{"formula": "an O vacancy near the interface of amorphous SiO2 on amorphous InGaZnO4 (model 2)", "case": "6.6 Å into the amorphous InGaZnO4 from interface 1, total charge 0, reaction: the O vacancy + H2 → 2 H on its cations", "xc": "RPBE", "remark": "one path at one site in one model; not checked against measurements", "initial-state energy, EIS, with the lone neutral site and H₂ in the gas phase as the energy zero [eV]": 0.96, "transition-state energy relative to the isolated neutral site and gas-phase H₂ [eV]": 2.24, "final-state energy relative to the isolated neutral site and gas-phase H₂ [eV]": 0.68}